First-principles data

Crystal & Space group & System & Theory & Remark & Result \\
\hline
ZnSnCdO$_3$ & No. 99 & - & PBEsol+D3(BJ) & doubtful: the gap is so narrow that the bands may be inverted & hole effective mass (harmonic mean over directions) 0.837 mₑ \\
2H-tin disulfide & No. 164 & (0001)-plane biaxial strain: -1.6% & MACE-MPA-0+D3(BJ) (machine-learned potential) & - & strain energy per atom 6.673 meV atom⁻¹; direction-averaged in-plane stress σ$_{ip}$ (positive for tension) -3.089 GPa \\